Q: What does N12 give for a neutral H interstitial in LaAl3Ge2 (P63/mmc) (48-atom cell)?
A: The density of states within about 0.4 eV of the Fermi level is 0.449 states/eV per atom.

Q: What does PBEsol+D3(BJ) give for S substituting for Te in hexagonal GaTe (P63/mmc) (1 in 16) (remark: doubtful: it includes the strain energy of another functional's geometry)?
A: The substitution energy is -0.7 eV.

Task: estimate the r2SCAN+SOC result for Ga substituting for Ge in YTaGe (P4/nmm) (1 in 8).
Answer: density of states within about 0.4 eV of the Fermi level 0.699 states/eV per atom

Q: What does r²SCAN give for HfIrGe (Pnma)?
A: The volume is 16 Å³ per atom.